Calculated properties

Q: What does HSE06 hybrid DFT give for orthorhombic Ru3IrO8 [Immm, #71]?
A: The calculated E_gap is 0.2 eV.